formula  space group  functional  surface energy [J/m2]
tetragonal magnesium aluminum telluride MgAl$_2$Te$_4$(102)  I$\bar{4}$, #82  r2SCAN  0.45